Calculated properties

Li adatom on freestanding 1H-MoS<sub>2</sub> (monolayer, ε = 2% biaxial tension) with one S vacancy on each side, nearest to each other was studied in rev-vdW-DF2 on r²SCAN+rVV10 geometries (remark: the same calculation in r2SCAN+rVV10 missed its lab check; the path crosses beside the opening), where its E<sub>TS</sub> − E<sub>free</sub> atom for penetration through the sheet equals 1.47 eV and its energy of the penetration transition state referenced to the adatom on the pristine sheet equals 3.50 eV. Within RPBE-D3(0) on r²SCAN+rVV10 geometries, a single fluorine atom on a pristine suspended single-layer 1H-WS<sub>2</sub> membrane (remark: r2SCAN+rVV10 missed the one such barrier measured; partly strain, at r2SCAN+rVV10's lattice constant) is found to have a TS energy for crossing the sheet (free-atom reference) of 2.52 eV and an energy relative to ½ F2 (at the transition state for passing through) of 3.50 eV. Within RPBE on r²SCAN+rVV10 geometries, isolated Ta atom on defective free-standing ML 1H-MoSe<sub>2</sub> (one V_Se, upper Se sublayer) (remark: the same calculation in r2SCAN+rVV10 missed its lab check; the path crosses beside the opening) is found to have an E<sub>TS</sub> − E<sub>free</sub> atom for penetration through the sheet of -1.28 eV and an energy of the penetration transition state referenced to the adatom on the pristine sheet of 0.43 eV. Within r²SCAN+rVV10, one Ti atom on free-standing monolayer 1T-TiS2 with one S vacancy in the upper face (remark: this method missed its lab check) is found to have an E<sub>TS</sub> − E<sub>free</sub> atom for penetration through the sheet of -3.52 eV, a transition-state energy of through-layer migration, bulk titanium as reference of 1.36 eV and an energy of the penetration transition state referenced to the adatom on the pristine sheet of 1.93 eV. one Cr atom on free-standing graphene with a four-atom vacancy (one C plus its three nearest neighbours removed) whose 6 rim atoms each carry one H was studied in rev-vdW-DF2 on r²SCAN+rVV10 geometries (remark: the same calculation in r2SCAN+rVV10 missed its lab check; a lower path may be missing; may not be converged), where its E<sub>TS</sub> − E<sub>free</sub> atom for penetration through the sheet equals -1.24 eV and its energy of the penetration transition state referenced to the adatom on the pristine sheet equals -0.83 eV. Within rev-vdW-DF2 on r²SCAN+rVV10 geometries, one W atom on free-standing graphene with a four-atom hole (one C and its three neighbours) whose 6 rim atoms each carry one H (remark: the same calculation in r2SCAN+rVV10 missed its lab check) is found to have an E<sub>TS</sub> − E<sub>free</sub> atom for penetration through the sheet of -2.12 eV and an energy of the penetration transition state referenced to the adatom on the pristine sheet of -1.44 eV. Within HSE06+rVV10 on r²SCAN+rVV10 geometries, one Ni atom on free-standing monolayer 1H-MoS2 with O in place of both S atoms of one column (remark: the same calculation in r2SCAN+rVV10 missed its lab check) is found to have an E<sub>TS</sub> − E<sub>free</sub> atom for penetration through the sheet of 1.19 eV and an energy of the penetration transition state referenced to the adatom on the pristine sheet of 3.50 eV. Within rev-vdW-DF2 on r²SCAN+rVV10 geometries, one W atom on free-standing monolayer h-BN with an isolated B vacancy, rim-substituted by 3 O atoms (remark: the same calculation in r2SCAN+rVV10 missed its lab check; the top is a crossing of two electronic states) is found to have an E<sub>TS</sub> − E<sub>free</sub> atom for penetration through the sheet of 1.41 eV and an energy of the penetration transition state referenced to the adatom on the pristine sheet of 1.76 eV. one W atom on free-standing monolayer 1T-PtS2 with one S vacancy in the upper face was studied in RPBE on r²SCAN+rVV10 geometries (remark: the same calculation in r2SCAN+rVV10 missed its lab check), where its E<sub>TS</sub> − E<sub>free</sub> atom for penetration through the sheet equals -1.71 eV. Within r²SCAN+rVV10, one Cl atom on free-standing pristine monolayer h-BN (remark: r2SCAN+rVV10 missed the one such barrier measured; bonds of the sheet break open) is found to have a TS energy for crossing the sheet (free-atom reference) of 8.76 eV and an energy relative to ½ Cl2 (at the transition state for passing through) of 10.05 eV. one Mo atom on free-standing monolayer h-BN with a six-atom hole (one ring) whose 6 rim atoms each carry one H was studied in RPBE on r²SCAN+rVV10 geometries (remark: the same calculation in r2SCAN+rVV10 missed its lab check; the top is a crossing of two electronic states), where its E<sub>TS</sub> − E<sub>free</sub> atom for penetration through the sheet equals 0.68 eV and its energy of the penetration transition state referenced to the adatom on the pristine sheet equals 0.56 eV. isolated Re atom on defective free-standing ML 1H-MoS<sub>2</sub> (one V_S, upper S sublayer) was studied in HSE06+rVV10 on r²SCAN+rVV10 geometries (remark: the same calculation in r2SCAN+rVV10 missed its lab check; a second code binds it more weakly), where its E<sub>TS</sub> − E<sub>free</sub> atom for penetration through the sheet equals -1.23 eV. Within RPBE on rev-vdW-DF2 geometries, isolated K atom on defective free-standing ML 1H-TaS<sub>2</sub> (one V_S, upper S sublayer) (remark: the same calculation in r2SCAN+rVV10 missed its lab check) is found to have an E<sub>TS</sub> − E<sub>free</sub> atom for penetration through the sheet of 4.04 eV and an energy of the penetration transition state referenced to the adatom on the pristine sheet of 7.03 eV. single Li atom on a suspended 1T-PtSe<sub>2</sub> monolayer containing a single Pt vacancy was studied in rev-vdW-DF2 on r²SCAN+rVV10 geometries (remark: the same calculation in r2SCAN+rVV10 missed its lab check), where its E<sub>TS</sub> − E<sub>free</sub> atom for penetration through the sheet equals -1.74 eV and its energy of the penetration transition state referenced to the adatom on the pristine sheet equals 0.28 eV. one W atom on a free-standing 1H-MoSe<sub>2</sub> sheet with an O impurity on one Se site of the upper surface was studied in r²SCAN+rVV10 (remark: this method missed its lab check; the top is a crossing of two electronic states), where its E<sub>TS</sub> − E<sub>free</sub> atom for penetration through the sheet equals -1.42 eV, its transition-state energy of through-layer migration, bulk tungsten as reference equals 6.94 eV and its energy of the penetration transition state referenced to the adatom on the pristine sheet equals 0.17 eV. one Pb atom on free-standing pristine monolayer 1T-HfS2 was studied in rev-vdW-DF2 on r²SCAN+rVV10 geometries (remark: the same calculation in r2SCAN+rVV10 missed its lab check; may not be converged), where its E<sub>TS</sub> − E<sub>free</sub> atom for penetration through the sheet equals 2.55 eV. Within HSE06+rVV10 on r²SCAN+rVV10 geometries, single Ir atom on freestanding pristine monolayer 1T-ZrS<sub>2</sub> (remark: the same calculation in r2SCAN+rVV10 missed its lab check; may not be converged) is found to have an E<sub>TS</sub> − E<sub>free</sub> atom for penetration through the sheet of -3.05 eV. Mo adatom on freestanding pristine 1H-MoS<sub>2</sub> monolayer, biaxially stretched by 6% was studied in HSE06+rVV10 on r²SCAN+rVV10 geometries (remark: the same calculation in r2SCAN+rVV10 missed its lab check; may not be converged), where its E<sub>TS</sub> − E<sub>free</sub> atom for penetration through the sheet equals -2.16 eV. Mo adatom on a free-standing 1T-PtS<sub>2</sub> monolayer with a nearest-neighbour S divacancy across the layer, one vacancy in the top and one in the bottom face was studied in r²SCAN+rVV10 (remark: this method missed its lab check; includes a lasting relaxation of the sheet; the empty opening is metastable), where its E<sub>TS</sub> − E<sub>free</sub> atom for penetration through the sheet equals -3.26 eV, its transition-state energy of through-layer migration, bulk molybdenum as reference equals 2.73 eV and its energy of the penetration transition state referenced to the adatom on the pristine sheet equals -1.34 eV. Within rev-vdW-DF2 on r²SCAN+rVV10 geometries, one N atom on unsupported pristine single-layer graphene (remark: r2SCAN+rVV10 missed the one such barrier measured; bonds of the sheet break open; partly strain, at r2SCAN+rVV10's lattice constant) is found to have a TS energy for crossing the sheet (free-atom reference) of 3.30 eV and an energy relative to ½ N2 (at the transition state for passing through) of 8.42 eV. Within r²SCAN+rVV10, one Mo atom on free-standing monolayer InSe with one Se vacancy in the upper face (remark: this method missed its lab check; the highest hop lies on one face, not in the crossing) is found to have an E<sub>TS</sub> − E<sub>free</sub> atom for penetration through the sheet of -1.33 eV, a transition-state energy of through-layer migration, bulk molybdenum as reference of 4.66 eV and an energy of the penetration transition state referenced to the adatom on the pristine sheet of -0.45 eV. Within RPBE on r²SCAN+rVV10 geometries, single Nb atom on freestanding pristine monolayer 1T-TiS<sub>2</sub> (remark: the same calculation in r2SCAN+rVV10 missed its lab check) is found to have an E<sub>TS</sub> − E<sub>free</sub> atom for penetration through the sheet of -4.30 eV. Within RPBE on r²SCAN+rVV10 geometries, one Co atom on free-standing graphene with a six-atom hole (one ring) whose 6 rim atoms each carry one F (remark: the same calculation in r2SCAN+rVV10 missed its lab check) is found to have an E<sub>TS</sub> − E<sub>free</sub> atom for penetration through the sheet of 0.29 eV and an energy of the penetration transition state referenced to the adatom on the pristine sheet of 0.43 eV. one chromium atom on an unsupported 1H-NbS<sub>2</sub> monolayer with a pair of sulfur vacancies stacked directly above one another in the two faces was studied in r²SCAN+rVV10 on rev-vdW-DF2 geometries (remark: this method missed its lab check; noisy, as this method makes the sheet falsely magnetic), where its E<sub>TS</sub> − E<sub>free</sub> atom for penetration through the sheet equals -0.87 eV and its energy of the penetration transition state referenced to the adatom on the pristine sheet equals 2.53 eV. isolated Ca atom on defective free-standing ML 1H-TaS<sub>2</sub> (one V_S, upper S sublayer) was studied in r²SCAN+rVV10 on rev-vdW-DF2 geometries (remark: this method missed its lab check; noisy, as this method makes the sheet falsely magnetic), where its E<sub>TS</sub> − E<sub>free</sub> atom for penetration through the sheet equals -0.06 eV and its energy of the penetration transition state referenced to the adatom on the pristine sheet equals 4.94 eV. individual Fe atom on a free-standing 1H-WSe<sub>2</sub> membrane with a defect cut from its upper face by removing one W and three Se atoms bonded to it was studied in rev-vdW-DF2 on r²SCAN+rVV10 geometries (remark: the same calculation in r2SCAN+rVV10 missed its lab check; the top is a crossing of two electronic states), where its E<sub>TS</sub> − E<sub>free</sub> atom for penetration through the sheet equals -5.07 eV and its energy of the penetration transition state referenced to the adatom on the pristine sheet equals -3.53 eV. isolated palladium atom on a free-standing hexagonal BN monolayer with a quadruple vacancy, formed by removing one N atom and the three atoms bonded to it was studied in RPBE on r²SCAN+rVV10 geometries (remark: the same calculation in r2SCAN+rVV10 missed its lab check; the top is a crossing of two electronic states), where its E<sub>TS</sub> − E<sub>free</sub> atom for penetration through the sheet equals -3.70 eV and its energy of the penetration transition state referenced to the adatom on the pristine sheet equals -3.22 eV. Within RPBE on r²SCAN+rVV10 geometries, one Mo atom on free-standing graphene with a divacancy whose 4 rim atoms are replaced by N and O in turn (remark: the same calculation in r2SCAN+rVV10 missed its lab check) is found to have an E<sub>TS</sub> − E<sub>free</sub> atom for penetration through the sheet of -1.47 eV and an energy of the penetration transition state referenced to the adatom on the pristine sheet of -1.64 eV. Within rev-vdW-DF2 on r²SCAN+rVV10 geometries, Fe single atom on freestanding graphene with a one-hexagon pore whose 6 edge atoms are singly passivated by H (remark: the same calculation in r2SCAN+rVV10 missed its lab check; a lower path may be missing) is found to have an E<sub>TS</sub> − E<sub>free</sub> atom for penetration through the sheet of 0.17 eV and an energy of the penetration transition state referenced to the adatom on the pristine sheet of 0.72 eV. Within r²SCAN+rVV10, one Mn atom on defect-free freestanding single-layer InSe (remark: this method missed its lab check; the top is a crossing of two electronic states; may not be converged) is found to have an E<sub>TS</sub> − E<sub>free</sub> atom for penetration through the sheet of -0.54 eV and a transition-state energy of through-layer migration, bulk manganese as reference of 2.91 eV. Within rev-vdW-DF2 on r²SCAN+rVV10 geometries, single K atom on freestanding pristine monolayer 1T-ZrS<sub>2</sub> (remark: the same calculation in r2SCAN+rVV10 missed its lab check; may not be converged) is found to have an E<sub>TS</sub> − E<sub>free</sub> atom for penetration through the sheet of 2.97 eV. Within HSE06+rVV10 on r²SCAN+rVV10 geometries, one Ir atom on a free-standing 1H-WSe<sub>2</sub> sheet with an O impurity on one Se site of the upper surface (remark: the same calculation in r2SCAN+rVV10 missed its lab check; the saddle is unconfirmed) is found to have an E<sub>TS</sub> − E<sub>free</sub> atom for penetration through the sheet of -1.04 eV and an energy of the penetration transition state referenced to the adatom on the pristine sheet of 1.46 eV.